Task: estimate the r²SCAN+rVV10 result for the reaction Al-O + HBr → Al-Br + H-O of one molecule with one Al-O bond in amorphous-phase Al₂SiO₅ (at one 2.09 Å bond picked for a low transition state, with the attacked Al bonded to 5 O, and the leaving O to 1 Si and 2 Al at angles of 92° and 132° to the bond, with the molecule beside it, before it reacts) (remark: a learned potential made the glass).
Answer: Al···O separation of the attacked centre and the leaving atom 2.11 angstrom, Al···Br separation of the attacked centre and the guest molecule's Br 3.55 angstrom, d(Br_molecule–H_transferred) 1.49 angstrom and r(leaving O···transferred H) 4.78 angstrom

Q: What does r²SCAN+rVV10 give for the reaction Al-O + H2 → Al-H + H-O of one molecule with one Al-O bond in amorphous-phase HfAl₂O₅ (reaction product for a single bond of length 1.8 Å selected for low TS energy, target Al bound to 4 O, departing O bound to 3 Al at 120° and 131° from the bond) (remark: a learned potential made the glass; other bonds change too)?
A: The Al···O separation of the attacked centre and the leaving atom is 3.12 angstrom, the distance between the attacked Al and the attacking H of the molecule is 1.66 angstrom, the attacking hydrogen–transferred hydrogen separation is 1.19 angstrom and the r(leaving O···transferred H) is 1.06 angstrom.

Q: What does r²SCAN+rVV10 give for the reaction Al-O + H2O → Al-OH + H-O of one molecule with one Al-O bond in amorphous-phase LaAlO₃ (final (product) state at a representative Al–O bond (1.75 Å), attacked Al environment 4 O, leaving O environment 2 Al + 2 La at 85°, 121° and 126° to the bond) (remark: a learned potential made the glass; other bonds change too)?
A: The Al···O separation of the attacked centre and the leaving atom is 3.00 angstrom, the Al···O separation of the attacked centre and the guest molecule's O is 1.82 angstrom, the d(O_molecule–H_transferred) is 3.29 angstrom and the r(leaving O···transferred H) is 0.97 angstrom.